r2SCAN+rVV10//rev-vdW-DF2 predicts that the reaction NH3* → NH2* + H* on Si-terminated TaSi2(10-12) (remark: not checked against measurements) has an energy of reaction with all species adsorbed separately of -0.84 eV. rev-vdW-DF2//r2SCAN+rVV10 predicts that the reaction CH3* + H* → CH4(g) (recombinative desorption) at two bonded surface atoms (Ga-CH3 and N-H) on otherwise clean GaN(112̄0) surface (1.14 nm² cell) (remark: not checked against measurements) has an E_rxn to fully separated products of 0.79 eV, a ΔEr to the adsorbed product state, prior to desorption of 0.62 eV and a product desorption energy of 0.17 eV. HSE06-D3(BJ)//r2SCAN+rVV10 gives the reaction SiH2Cl* → SiH2* + Cl* (decomposition of an adsorbed fragment; the group's Cl moves to a surface Si atom that is three or more bonds from its site, and its Si atom bonds to a surface Si atom that is two bonds from its site) at the two atoms of one dimer (Ge-SiH2Cl and Ge-Cl) on (001)-(2×1) surface of Si, clean away from the reaction site (2.36 nm² cell) (remark: not checked against measurements) a reaction energy into the product at the optimal site identified of -0.82 eV. RPBE//rev-vdW-DF2 gives Rh(CH₂CHCH)(CO)₂(a) → Rh(CO)₂(a) + CH₂CHCH(a), RhAl(110), Al/Rh termination (remark: this method puts whole depositions too far uphill) an energy of reaction with all species adsorbed separately of 0.25 eV. rev-vdW-DF2//r2SCAN+rVV10 predicts that the reaction [C5H7O2]* + Mo(PhEt)2 → [C5H7O2]Mo(PhEt)* + PhEt (Mo(PhEt)2 = bis(ethylbenzene)molybdenum) at a full inhibitor layer of acetylacetone (enol) (bound by Hacac + OH* → C5H7O2* + H2O; 3.6 per nm²), less one molecule per cell, on non-crystalline Al₂O₃ with 7.2 surface OH groups per square nanometer (1.11 nm² cell) (remark: not checked against measurements; one patch of a glass that a learned potential made; the slab has a lower form) has a ΔE_rxn (separated reactants → adsorbed products) of 0.64 eV and a ΔE_rxn (separated reactants → separated products) of 1.17 eV. r2SCAN+rVV10//rev-vdW-DF2 gives the reaction Ru(C2H5)Cp(CO)2* → Ru(CH3CH)Cp(CO)2* + H* on Ru(0001) (remark: this method puts whole depositions too far uphill) an energy of reaction with all species adsorbed separately of -0.84 eV. HSE06-D3(BJ)//r2SCAN+rVV10 gives the reaction O-H* + CoCp2 → O-Co(C5H5)* + CpH (CoCp2 = bis(cyclopentadienyl)cobalt) at a full inhibitor layer of (dimethylamino)trimethylsilane (bound by SiMe3(NMe2) + H* → SiC3H9* + C2H7N; 2.8 per nm²), less one molecule per cell, on non-crystalline SiO₂ with 4.1 surface OH groups per square nanometer (1.45 nm² cell) (remark: not checked against measurements; its electronic state is in doubt; one patch of a glass that a learned potential made; the slab has a lower form) a ΔE_rxn (separated reactants → separated products) of 0.99 eV. rev-vdW-DF2 gives CCCHCHCC* dissociation into CHCHCC* and C2* on Mo(111) (remark: not checked against measurements) an energy of reaction with all species adsorbed separately of -0.01 eV. RPBE//rev-vdW-DF2 gives the reaction CH3N(CH2)CH3* → CH3N(CH2)CH2* + H* on Pt(111) (remark: not checked against measurements) an energy of reaction with all species adsorbed separately of 0.02 eV. rev-vdW-DF2 gives CH₂CN(a) → CH₂(a) + CN(a), NiSi(111), Ni/Si termination (remark: not checked against measurements) an energy of reaction with all species adsorbed separately of 0.57 eV. rev-vdW-DF2 predicts that splitting of chemisorbed SiHF₃ into adsorbed SiF₃ and a hydrogen adatom on Si-terminated Mo₃Si(110) (remark: not checked against measurements) has an energy of reaction with all species adsorbed separately of 0.00 eV. rev-vdW-DF2 gives the reaction CH3NC(CH3)NCH2* → CH3NC(CH3)NCH* + H* on Rh(111) (remark: not checked against measurements) an energy of reaction with all species adsorbed separately of -0.03 eV. rev-vdW-DF2//r2SCAN+rVV10 predicts that the reaction [C4H9O3P]H* + MoO2Cl2 → [C4H9O3P]MoO2Cl* + HCl at a full inhibitor layer of butylphosphonic acid (bound by BuPO3H2 + OH* → PC4H10O3* + H2O; 3.3 per nm²) on non-crystalline HfO₂ with 6.7 surface OH groups per square nanometer (1.19 nm² cell) (remark: not checked against measurements; one patch of a glass that a learned potential made) has a ΔE_rxn (separated reactants → adsorbed products) of -0.14 eV. PBE0-D3(BJ) on r2SCAN+rVV10 geometries predicts that the reaction Si-CH3 + NH3 → Si-NH2 + CH4 of one molecule with one Si-CH3 bond in methylated silica glass (SiCOH) with three Si atoms for every two methyl groups (simulation cell Si₂₇C₁₈O₄₅H₅₄) (at one 1.84 Å bond picked as typical, with the attacked Si bonded to 3 O and 1 C, and the leaving C to 3 H and 1 Si at angles of 109°, 110° and 113° to the bond) (remark: the same calculation in r2SCAN+rVV10 missed its lab check on reaction energies; the glass is a bond-switching model) has an overall reaction energy from the separated molecule and glass to the reacted glass and gaseous by-product (negative if exothermic) of -0.66 eV. HSE06-D3(BJ)//r2SCAN+rVV10 with a ωB97M-V cluster correction predicts that the reaction GeCl2(g) → GeCl2* (addition to dangling bonds; the Ge atom bridges the two sites) at the two atoms of one dimer (bare Ge and bare Ge) on Ge(001)-(2×1):H surface, apart from the reacting sites (2.56 nm² cell) (remark: not checked against measurements) has an energy change on going from the separated reactants to the product of -1.26 eV. r2SCAN+rVV10 predicts that the reaction P (second layer) + Si (top layer) → P (top layer) + Si (second layer) (direct exchange between the top two layers; the two bonded atoms swap places directly, with no adatom or vacancy to help) on clean Si(001)-(2×1) surface (2.36 nm² cell) (remark: not checked against measurements; a bare dimer is flat rather than buckled in some state) has a reaction energy into the product at the optimal site identified of -0.77 eV.